Q: What does HISS give for a N_C-V_Si pair in 4H-SiC (P63mc) (hk configuration, C(h) and Si(k) sites, total magnetic moment 2 μ_B for q = -1 and 1 μ_B for q = -2)?
A: The ΔQ (-1/-2) is 0.78 amu^½ Å and the ΔR_max between charge states -1 and -2 is 0.07 Å.